Computed values

Crystal; Space group; Functional; Formation energy [eV per atom]
YTh2Sn2S3; I4/mmm, No. 139; r2SCAN+rVV10; -1.68
NOF3; R3m; rev-vdW-DF2; -0.59
Rb6Ba2Pd; P-3m1, No. 164; r2SCAN+rVV10; -0.11
LiZr2Ge2; P4/mbm, No. 127; r2SCAN; -0.69
Si13F42; Pm, No. 6; HSE06; -3.11
CsSc4SbS4; P-6m2, No. 187; r2SCAN; -1.84
Cu2AlBTe4; I-4, No. 82; r2SCAN; -0.14
Ta2VMoC4; P63/mmc; r2SCAN; -0.47